Computed values

rev-vdW-DF2 run on 3C-SiC (space group F-43m) finished: relative energy vs. the P3m1 polymorph = -826.7 meV atom⁻¹